monoclinic As4 Co2 Pd2 Ti3 (space group Pm), substitutional Pt on the Pd site (Pt$_{\mathrm{Pd}}$) (10-fold site), 1 out of 6
functional: hybrid DFT (HSE06)
substitution energy: 0.07 eV

UHg2 (space group P6/mmm), (11-20) surface, 10.1 Å film
functional: DFT (LDA)
net moment: 1.02 μB per atom

rhombohedral Bi3 In3 Se8 (space group R$\bar{3}$m)
functional: DFT (r2SCAN)
calculated band gap: 0.00 eV

tetragonal ordered LaBiO$_2$I$_{0.5}$Br$_{1.5}$ (space group I4mm)
functional: vdW-DF-C09
mean electron mass: 0.28 electron masses

CaF2-type nickel disilicide, substitutional Re on the Si site (Re$_{\mathrm{Si}}$), 1 out of 32
functional: PBEsol+DMFT
largest lasting moment of a d shell in the paramagnet: 0.037 μB
largest instantaneous moment of a d shell: 0.978 μB

orthorhombic ordered PbSn$_2$Cd$_{0.5}$Hg$_{0.5}$Te$_4$ (space group Fmmm)
functional: SG4
energy of mixing from PbSn2HgTe4 and PbSn2CdTe4 in the Pmmm structure: -0.390 meV/atom

cubic BaSnO3 (space group Pm-3m)
functional: DFT (r2SCAN)
calculated band gap: 1.56 eV
measured: band gap = 3.1 eV (perovskite)

tetragonal Al1 Fe2(0 0 1) (space group I4$_1$/amd), 22.3 Å thick
functional: DFT (LDA)
density of states within about 0.2 eV of the Fermi level: 0.869 states/eV per atom
spin polarisation near the Fermi level: -47.15 %
largest spin moment on one atom: 2.281 μB

Au4In5Sn3 (space group Fmm2), neutral Au vacancy, 24-atom cell, from the pure elements
functional: PBEsol+D3(BJ)
remark: doubtful: it includes the strain energy of another functional's geometry
defect formation energy: 1.46 eV

monoclinic Au1 Cs1 S1 Se2(0 0 1) (space group C2/c), 14.1 Å thick
functional: DFT (r2SCAN)
electron affinity: 3.22 eV

tetragonal Al1 Cu1 Nb1(1 1 0) (space group I4mm), 12.2 Å thick
functional: DFT-PBEsol
surface energy: 2.03 J/m²

tetragonal ordered InAs$_{0.25}$Sb$_{0.75}$ (space group I$\bar{4}$2m), neutral antisite In on the As sublattice (In$_{\mathrm{As}}$), 32-site supercell, all Δμ = 0 relative to the elemental phases
functional: hybrid DFT (HSE06)
remark: doubtful: it includes the strain energy of another functional's geometry
defect formation energy: 2.04 eV

rock-salt thulium arsenide(1 1 0) (space group Fm$\bar{3}$m), 6.1 Å thick
functional: DFT-PBEsol
work function: 3.89 eV

tetragonal As1 Er1 P1 Pd1 (space group P4/nmm)
functional: EV93
calculated band gap: 0.00 eV

GaAl2P3 (space group Cmc21), (010) surface, 10.0 Å film
functional: rMGGAC
remark: doubtful: the run may have ended in a false, metastable or unconverged electronic or spin state
ionization potential: 6.06 eV

MoWTe4 (space group Pmn21)
functional: rev-vdW-DF2
calculated band gap: 0.00 eV

tetragonal Ir1 La1 P2 Ru1 (space group I$\bar{4}$m2)
functional: HISS
density of states within about 0.4 eV of the Fermi level: 0.289 states/eV per atom

Cu6MnWSe8 (space group P-4m2), neutral Se vacancy (next to 3 Cu and 1 Mn), 32-atom cell
functional: PBE0
calculated widest gap near the Fermi level: 0.875 eV
calculated gap between filled and empty levels: 0.875 eV
net spin moment of the cell: 8 μB
largest spin moment on one atom: 4.348 μB

tetragonal Nb1 Rh1 Zr2 (space group P4/mmm), substitutional Pd on the Rh site (Pd$_{\mathrm{Rh}}$), 1 out of 8
functional: DFT (r2SCAN)
substitution energy: 0.23 eV

rhombohedral Bi1 O6 Sb1 Sr2 (space group R3)
functional: DFT (r2SCAN)
remark: doubtful
hole mass (harmonic mean over directions): 4.144 m_e

hexagonal S1 Se1 Sn1 (space group P6$_3$mc), substitutional Ga on the Sn site (Ga$_{\mathrm{Sn}}$), 1 out of 8
functional: rVV10
remark: doubtful: it relaxed to a cell whose proportions differ from the given one's by over 8%
net spin moment of the cell: 0.217 μB
largest spin moment on one atom: 0.040 μB

Rb2PdH4 (space group I4/mmm)
functional: SevenNet-l3i5 (machine-learned potential)
shear modulus (Hill average): 5.45 GPa
Young's modulus (Hill average): 14.45 GPa
elastic constant C11: 18.95 GPa
elastic constant C12: 10.41 GPa
elastic constant C13: 9.72 GPa
elastic constant C33: 27.88 GPa

tetragonal Cu1 Ru2 Ti3 (space group P4/mmm)
functional: SOGGA
density of states within about 0.4 eV of the Fermi level: 0.673 states/eV per atom

tetragonal Ge1 Ni6 Te2(1 0 0) (space group I4mm), 5.5 Å thick
functional: HSEsol
work function: 4.75 eV